First-principles data

glassy La$_2$Si$_2$O$_7$, reaction La-O + NH3 → La-NH2 + H-O of one molecule with one La-O bond, product side, one reacting bond of 2.36 Å picked for a low-energy TS, attacked La centre bearing 7 O, departing O bearing 3 La at 109° and 110° to the reacting bond by r2SCAN+rVV10 (remark: a learned potential made the glass; other bonds change too; the attacked bond doesn't fully break) => partial charge of the attacked lanthanum from Bader analysis 2.20 e, q$_{Bader}$(leaving O) -1.35 e, Bader charge on the N atom of the molecule -1.42 e, QTAIM charge of the transferred H atom 0.60 e